DFT results

Si₂BP [I-42d] by r2SCAN + SOC (remark: The undoped crystal's own electrons and holes change the coefficient by 10 μV/K or more up to 10¹⁸ per cm³ at 600 K and up to 10¹⁹ at 900 K, and the second set's often at heavier doping and lower temperature too. Those values hang on the gap, and on giving electrons and holes the same relaxation time. r2SCAN usually makes a gap too narrow. HSE06 gives these bands a gap of 0.93 eV) → conductivity-to-relaxation-time ratio (undoped, a direction, 300 K) 8.4e-05 ×10¹⁸ per Ω m s, conductivity-to-relaxation-time ratio (undoped, a direction, 600 K) 0.052 ×10¹⁸ per Ω m s, conductivity-to-relaxation-time ratio (undoped, a direction, 900 K) 0.58 ×10¹⁸ per Ω m s, undoped conductivity σ along lattice vector c divided by scattering time τ at 300 K 3.6e-05 ×10¹⁸ per Ω m s, undoped conductivity σ along lattice vector c divided by scattering time τ at 600 K 0.024 ×10¹⁸ per Ω m s, undoped conductivity σ along lattice vector c divided by scattering time τ at 900 K 0.28 ×10¹⁸ per Ω m s
C₈H₈CaO₈ [P-1], hole transport by HSE06 + SOC (remark: The holes are so heavy that they may hop rather than move in bands, which the calculation assumes) → S at carrier concentration 1e+18 cm⁻³ and T = 600 K 750 μV/K, S at carrier concentration 1e+19 cm⁻³ and T = 600 K 551 μV/K, S at carrier concentration 1e+20 cm⁻³ and T = 600 K 352 μV/K, S at carrier concentration 1e+21 cm⁻³ and T = 600 K 145 μV/K